First-principles data

| compound | system | functional | remark | site-projected s spin magnetisation (PAW sphere) [electrons] | p-orbital spin population in the atom's PAW sphere [electrons] | on-site d spin population (PAW sphere) [electrons] |
|---|---|---|---|---|---|---|
| amorphous InGaZnO4 quenched at 3 K/ps | Zn atom (neighbours O at 1.98, 1.99, 2.02 and 2.09 Å; H at 1.77 Å; nearest metal In at 2.97 Å; 1.77 Å from the defect) at interstitial H (charge 0; as H on metal; nearest metals Zn at 1.8 Å, Ga at 2.1 Å, Ga at 2.4 Å, Ga at 2.6 Å and Ga at 3.3 Å) | LAK on r2SCAN geometries | a learned potential made the glass; the structure isn't a minimum in HSE06; this form is never the stable one in HSE06 | -0.009 | -0.002 | 0.065 |